triclinic In₈Ag₁₆B₈OS₃₁ (P1) / HSE06 hybrid DFT / calculated band gap with SOC 2.00 eV / density 4.82 g cm⁻³ / energy relative to competing phases 61 meV atom⁻¹